α-cristobalite SiO2(101) with 4.9 single Si-OH groups per nm², reaction O-SiPh(OMe)2* + H2O → O-SiPh(OH)(OMe)* + MeOH (co-reactant's ligand exchange; following O-H* + SiPh(OMe)3 → O-SiPh(OMe)2* + MeOH; the grafted Si is bonded to one O of the surface), surface cell area 1.63 nm² by HSE06-D3(BJ)//r2SCAN+rVV10 (remark: r2SCAN+rVV10 missed its lab check on barriers; a higher saddle may lie on the way) → activation barrier (from the adsorbed state) 1.41 eV, transition-state energy (relative to the separated reactants) 0.62 eV, reverse barrier (from the adsorbed products) 1.23 eV
otherwise clean Si(001)-2×1, reaction SiHCl* → SiCl* + H* (decomposition of an adsorbed fragment; the group's H moves to a surface Si atom that is bonded to its site) bridging neighbouring atoms of two dimers in one row (Si and Si), 2.36 nm² cell by HSE06-D3(BJ)//r2SCAN+rVV10 (remark: r2SCAN+rVV10 missed its lab check on barriers; a spin crossing wasn't calculated; a state with two lone dangling bonds may have a lower, spin-polarized form) → activation barrier 0.96 eV